DFT results

Ga substituting for Ni in HfNi2Si2 [I4/mmm] (1 in 10) was studied in r2SCAN, where its substitutional energy equals 1.6 eV.